Calculated properties

Compound & Symmetry & System & Functional & Remark & Result \\
\hline
restructured bare (0001)-oriented beta-Si3N4 surface after exchanging 0.7 × 10¹⁴ N atoms/cm² for 3 Br apiece & - & lateral cell area of 1.50 nm² & r2SCAN+rVV10 & a rebuilt layer, which a real surface needn't reach & mean Bader charge before the modification (surface Si bonded to 1 Br of the added atoms) 3.07 e; mean Bader charge after the modification (surface Si bonded to 1 Br of the added atoms) 3.10 e; mean length of the intact back bonds to N before the modification (surface Si bonded to 1 Br of the added atoms) 1.768 Å; mean length of the intact back bonds to N after the modification (surface Si bonded to 1 Br of the added atoms) 1.735 Å \\
amorphous indium gallium zinc oxide with an atomic ratio of In:Ga:Zn = 5:1:6 & - & O atom (bonded to 2 In and 2 Zn; 2.70 Å from the defect) at interstitial H (charge -1; as H on metal; nearest metals Zn at 1.6 Å, Zn at 1.7 Å, In at 3.1 Å, In at 3.4 Å and Zn at 3.4 Å) & HSE06 on r2SCAN geometries & such values missed their lab check; a learned potential made the glass; usually not the lowest form at this charge; includes a lasting rearrangement of the glass & quadrupole coupling C_Q of ¹⁷O 4.81 MHz \\
a shorted capacitor of polar (Pca21) ZrO2 (001) between Mo(110) electrodes & - & 8 cation planes thick, bcc Mo strained to fit the film, abrupt single-domain model, polarization counted from cubic fluorite, polarized from bottom to top, with one O moved from the film's outermost layer into the electrode at the top interface, one per 80 Å², neutral cell & r2SCAN+rVV10 & this method missed its lab check & energy to move that O into the electrode 2.42 eV \\
zircon-type hafnium silicate & - & substitutional barium on the silicon site & G₀W₀@r2SCAN + r2SCAN relaxation energies & the host's gap may be too narrow; the carriers probably lie mostly on the host's atoms; not converged with the cell's size; not checked against measurements & transition level above valence band (+1/0) 1.63 eV \\
the reaction RuF2* + H* → RuF* + HF* on Al/Ru-terminated RuAl(110) & - & - & optB88-vdW//rev-vdW-DF2 & this method puts whole depositions too far uphill & reaction energy (each species adsorbed separately) 1.21 eV \\
molybdenum & No. 229 & ordered alloy with Au substituting for 1 of 16 Mo atoms, neutral Mo15Au supercell, space group Pm-3m, uniaxial tension along [100], transverse stresses relaxed & RPBE & not checked against measurements; earlier instabilities weren't tested & ideal tensile strength (first peak of the true stress) 18.5 GPa; engineering tensile strain at the peak stress 11.2 %; change in the ideal tensile strength from the pure host's -32.4 % \\
the transition state for diffusion of O into the Si-terminated ZrSi2(021) surface & - & axes c < a < b, the most weakly bound atom of an adsorbed layer of 9.8 O atoms/nm² (6 per cell), with the others left on the surface, between its most stable site on the surface and that up to 2.58 Å deep & rev-vdW-DF2 & magnetic, but relaxed without spin & height of O above the clean surface's top atoms -0.23 Å; distance from O to the nearest Si 1.67 Å; distance from O to the nearest Zr 2.04 Å; distance from O to the nearest other O of the layer 2.60 Å; Bader charge of O -1.40 e \\
a-SiO2 surface, OH coverage 4.1 nm⁻² & - & etch step (*O)SiF3 + HCl(g) + H2O(g) → *OH + H2O(g) + SiClF3(g) (HCl breaking the last Si-O back bond, with H2O as the proton's relay; once the site has reacted with 2 HF), starting geometry around one Si atom: Si-F bonds of 1.56, 1.57 and 1.57 Å, Si-O bond of 1.60 Å, in a cell of 1.45 nm² & RPBE//r2SCAN+rVV10 & not checked against measurements; one patch of a glass that a learned potential made; one site of one small amorphous model; the surface is metastable, as it has a lower form & reaction energy (from the separated reactants to the separated products) -0.01 eV; reaction energy (from the separated reactants to the adsorbed products, before desorption) 0.14 eV; desorption energy of both gaseous products -0.15 eV \\
Ti & P63/mmc & free-standing 0.58 nm diameter [0001] nanowire, 7 atoms per repeat, 300 K, current along the wire & RPBE on rescaled r2SCAN geometries & not checked against measurements; partly reconstructed from the ideal cut; a lower magnetic state may have been missed; gapped, so only thermal carriers conduct and the value is very unsure & ballistic conductance 0.655 G₀; ballistic conductance per cross-sectional area 0.190 ×10¹⁵ S/m²; ratio to the bulk's ballistic conductance per area 0.276; ratio to the bulk's conductivity (at the same constant relaxation time) 0.109; share of the ballistic conductance in the majority spin channel 33 % \\
beta-gallium oxide & No. 12 & substitutional magnesium on the gallium site adjacent to substitutional tin on the gallium site, charge +1, spin 1/2, on the Ga site with 6 O at a mean 2.00 Å and the Ga site with 6 O at a mean 2.00 Å, about C1 symmetry, nucleus: Mg with 6 O at 1.98 to 2.12 Å, part of the defect, 2.12 Å from the atom with the most spin & DFT-HSE06 & the isotropic part lacks core polarization & isotropic ²⁵Mg hyperfine coupling a 2.08 MHz; axial ²⁵Mg hyperfine coupling b (A∥ = a + 2b) -0.29 MHz \\
dissociation of adsorbed N2H4 into adsorbed NH2NH and H on Ru(10-15) with 1.8 preadsorbed Cp ligands per nm² & - & simulation cell of 1.69 nm² in the surface plane & harmonic transition-state theory on optB88-vdW//rev-vdW-DF2 & the same calculation in rev-vdW-DF2 missed its lab check on clean surfaces' barriers; any barrier to entering the layer is left out & log10 of the reaction probability per collision from the gas (300 °C, if the layer doesn't block it) 0.0 \\
sinoite (disilicon dinitride oxide) & - & substitutional cobalt on the silicon site, charge +1, spin 3, about C1 symmetry, nucleus: Si with 1 O at 1.61 Å and 3 N at 1.71 to 1.75 Å, 3.09 Å from the atom with the most spin & DFT-HSE06 & the isotropic part lacks core polarization & principal ²⁹Si hyperfine value (smallest in size) 2.75 MHz; principal ²⁹Si hyperfine value (middle in size) 3.66 MHz; principal ²⁹Si hyperfine value (largest in size) 3.99 MHz \\
bare W(110) & - & ordered monolayer of the carboxylic acid C7HF5O2 (R-COOH → RCOO* + ½ H2, R = pentafluorophenyl), 3.54 molecules per nm², 2 per cell & rev-vdW-DF2 & this kind of calculation missed its lab check; such changes were mostly too negative; a carboxylate has bent over, and binds through its carbon too & change in work function on coating -0.07 eV \\
wurtzite gallium nitride & - & substitutional gold on the gallium site, charge state -2 & r2SCAN + T-matrix & not checked against measurements; the defect's scattering is probably a little low; a charged defect's resonance can depend on the cell's size & lowest resonant phonon-scattering frequency (sharp or broad, from the scattering phase shifts) 1.4 THz \\
the gas-phase dissociative electron attachment e⁻ + Co(CO)2(NO)(NCMe) → Co(CO)2(NCMe) + NO⁻ & - & NCMe: acetonitrile & PBE0-D3(BJ)//ωB97X-D3(BJ) & not checked against measurements & thermochemical threshold energy at 0 K 1.43 eV \\
gaseous MnI(CO)3 & - & name: tricarbonyliodomanganese & binary-encounter-Bethe (BEB) theory on G0W0 levels//ωB97X-D3(BJ) & not checked against measurements; a ground state's spin is unsure & total electron-impact ionization cross section at 10 eV 0.259 Å²; total electron-impact ionization cross section at 12 eV 1.26 Å²; total electron-impact ionization cross section at 15 eV 2.74 Å²; total electron-impact ionization cross section at 20 eV 5.64 Å²; total electron-impact ionization cross section at 30 eV 10.8 Å²; total electron-impact ionization cross section at 50 eV 15.4 Å² \\
4H-SiC & P63mc & Al on Si's site next to a vacancy of Si, on the hexagonal site of Si and the quasi-cubic site of Si, net spin 2 μB at charge -1 and 3 μB at charge -2 & DFT-HSE06 & the same atoms are lower as another defect; the spin is unsure; may be a broken-symmetry spin state; the pair isn't bound at some charges; such values missed their lab check & relaxation energy (charge -1, from the geometry of charge -2) 0.23 eV; Huang Rhys factor (charge -1, from the geometry of charge -2) 3.4; effective phonon energy (charge -1, along the -1/-2 configuration coordinate) 54 meV; relaxation energy (charge -2, from the geometry of charge -1) 0.23 eV; Huang Rhys factor (charge -2, from the geometry of charge -1) 3.4; effective phonon energy (charge -2, along the -1/-2 configuration coordinate) 54 meV \\
wurtzite aluminum nitride & No. 186 & substitutional beryllium on the aluminum site, charge 0, spin 1/2, about C3v symmetry, nucleus: Al with 4 N at 1.88 to 1.91 Å, 3.75 Å from the atom with the most spin, mean of 6 alike & r2SCAN on HSE06 geometries & the isotropic part lacks core polarization & isotropic ²⁷Al hyperfine coupling a -1.19 MHz; axial ²⁷Al hyperfine coupling b (A∥ = a + 2b) 0.34 MHz \\
the reaction Ta(NH2)Cp2* → TaCp2* + NH2* on N-terminated ε-TaN(10-11) & - & - & harmonic transition-state theory on rev-vdW-DF2 & this method missed its lab check on barriers & log10 of the forward rate constant in s⁻¹ (200 °C) 7.4; log10 of the forward rate constant in s⁻¹ (300 °C) 8.3; log10 of the forward rate constant in s⁻¹ (400 °C) 8.9; log10 of the backward rate constant in s⁻¹ (300 °C, per site at unit coverages) -1.7 \\
(2×1)-reconstructed Si(100) surface with each dimer atom capped by one F & - & C atom (in CO2; bonded to 2 O, and to Si of the surface) of reacted CO2 (inserted into a surface Si-Si bond), adsorption density 0.85 nm⁻² & HSE06 ΔSCF on r2SCAN+rVV10 geometries & other products may be lower; less sure, as electrons probably drifted into a level that the hole pulls down & core-level C 1s binding energy (from the vacuum level of the adsorbate-free surface, calibrated to one measured line) 293.97 eV \\
clean monoclinic HfO2(-111) slab & - & F atom (bonded to 2 Hf of the surface) of the adsorbed product of the step WF6 → WF5* + F*, adsorption density 0.76 nm⁻² & PBEsol ΔSCF on r2SCAN+rVV10 geometries & its lab check passed, but had no case like this; the product may have lower forms & core-level F 1s binding energy (from the vacuum level of the adsorbate-free surface, calibrated to one measured line) 689.42 eV \\
gas-phase silylation reaction ReCl5 + SiHCl3 → Re(SiCl3)Cl4 + HCl & - & - & ωB97X-D3(BJ) & - & H-Cl distance (new bond in the second product) 1.28 Å; H-Cl Mayer bond order (new bond in the second product) 0.99 \\
O3 on the clean SrO-terminated tetragonal SrTiO3(001) surface & - & molecular adsorbate, areal density 0.83 nm⁻² & r2SCAN+rVV10 & the real surface's reconstruction is left out; at best metastable, as a reacted form is lower in r2SCAN+rVV10 & deformation energy of the surface 1.10 eV; deformation energy of the adsorbate 0.36 eV; interaction energy of the deformed adsorbate and surface -3.03 eV; nonlocal dispersion term of the adsorption energy -0.14 eV; zero-point energy change on adsorption 0.02 eV; highest harmonic wavenumber of the adsorbate 1054 cm-1 \\
the gas-phase silylation Zr(N(CH3)2)4 + SiH4 → Zr(N(CH3)2)3(SiH3) + HN(CH3)2 & - & - & ωB97X-D3(BJ) & - & Zr-N distance (reacting bond in the first reactant) 2.05 Å; Zr-N Mayer bond order (reacting bond in the first reactant) 0.90; Hirshfeld charge on the Zr in the first reactant 0.67 e; H-Si distance (reacting bond in the second reactant) 1.48 Å; H-Si Mayer bond order (reacting bond in the second reactant) 0.96 \\
amorphous In-Ga-Zn oxide (In:Ga:Zn = 2:1:3) & - & O atom (bonded to 2 In and 1 Ga; 3.24 Å from the defect) at an O vacancy with one H 3.6 Å away (charge -1; as H on metal; the missing O was bonded to 1 In, 2 Ga and 1 Zn; the metals nearest to the vacant site are Ga at 1.3 Å, In at 1.7 Å, Zn at 2.7 Å, Ga at 3.1 Å and Zn at 3.3 Å) & LAK on r2SCAN geometries & such values missed their lab check; a learned potential made the glass; metals trap two of the electrons, and in HSE06 such forms are almost never as stable as charge +1 & quadrupole coupling C_Q of ¹⁷O 4.17 MHz \\
pristine Ir(111) & - & ordered monolayer of C6H6O (R-OH → RO* + ½ H2, R = phenyl) & r2SCAN+rVV10 on rev-vdW-DF2 geometries & not checked against measurements; a thicker slab probably binds a little more strongly; a small difference, which magnifies errors & reaction energy per added molecule (on going from 4.49 to 5.24 per nm², negative if favourable) 0.2 eV \\
reaction Rh(C2H4)2(acac)* → Rh(C2H4)2* + acac* on Rh(211) precovered with 11.2 B per nm² & - & 1.78 nm² cell, acac: acetylacetonate & rev-vdW-DF2 & this method missed its lab check on clean surfaces' barriers; it binds differently on the clean surface & energy of the transition state less that on the clean surface, both relative to the gas -0.09 eV \\
cubic yttrium oxide & - & substitutional nitrogen on the oxygen site adjacent to a missing yttrium atom, q = -3, point group C1 & DFT-r2SCAN & - & mean distance from N to 2 Y neighbours (for the defect's N) 2.226 Å; net spin moment 1 μB \\
hydroxylated α-Al2O3(0001), with 15.3 bridging OH per nm² & - & N atom (in C4H12N2Sb; bonded to 2 C and Sb; accepting an H bond from O; one of 2 alike) of the adsorbed product of the step O-H* + Sb(NMe2)3 → O-Sb(NMe2)2* + HNMe2, coverage 0.73 per nm² & PBEsol ΔSCF on r2SCAN+rVV10 geometries & its lab check passed, but had no case like this; the product may have lower forms; less sure, as electrons probably drifted into a level that the hole pulls down & core-level N 1s binding energy (from the vacuum level of the adsorbate-free surface, calibrated to one measured line) 402.74 eV \\
gaseous CuClBr & - & name: bromochlorocopper & G0W0@ωB97X-D3(BJ)//ωB97X-D3(BJ) & not checked against measurements & binding energy of occupied level 19 (counted from the highest, with levels of like energy grouped) 24.3 eV; binding energy of occupied level 20 (counted from the highest, with levels of like energy grouped) 24.7 eV \\
amorphous GaZnO_x (Ga/Zn = 2/1) & - & O atom (neighbours Ga at 1.84 Å (which has 4 O), Ga at 1.85 Å (4 O), Ga at 2.14 Å (3 O); 3.83 Å from the defect) at an O vacancy holding one H (charge 0; as H on metal; the missing O was bonded to 2 Ga and 1 Zn; nearest metals Ga at 1.8 Å, Zn at 2.0 Å, Ga at 2.4 Å, Ga at 2.6 Å and Zn at 3.2 Å) & DFT-r2SCAN & not checked against measurements; a learned potential made the glass; it may ionize in a larger cell; this form is never the stable one in HSE06 & isotropic ¹⁷O hyperfine coupling -101 MHz; principal ¹⁷O hyperfine value (smallest in size) -93.0 MHz; principal ¹⁷O hyperfine value (middle in size) -93.0 MHz; principal ¹⁷O hyperfine value (largest in size) -116 MHz \\
Pd2Al3 & No. 164 & freestanding [2-1-10]-oriented nanowire, 0.98 nm in diameter,, Al12Pd8 per period, 20 atoms in total & DFT-r2SCAN & - & share of the bulk's bonds lost in the ideal cut (bonds of up to 3.08 Å) 27 %; share of undercoordinated atoms in the ideal cut 80 % \\